Computed values

1. In2HgTe2 (#11): PBEsol elastic-constant Debye temperature T_D 118.9 K